First-principles data

Task: estimate the r2SCAN, harmonic result for ZnNaSb [Pbca].
Answer: lowest optical phonon at Γ (negative if imaginary) by r2SCAN 53 cm⁻¹, highest phonon at Γ without the LO shift by r2SCAN 217 cm⁻¹, lowest phonon among the waves that double the cell (negative if imaginary) by r2SCAN 40 cm⁻¹, most imaginary phonon (negative, or 0 if there is none) by r2SCAN 0 cm⁻¹, top of the phonon spectrum by r2SCAN 221 cm⁻¹ and mean phonon frequency by r2SCAN 127 cm⁻¹

Task: estimate the r2SCAN+rVV10 result for pyrite-type IrTe2.
Answer: magnetic moment 0.0 μB per atom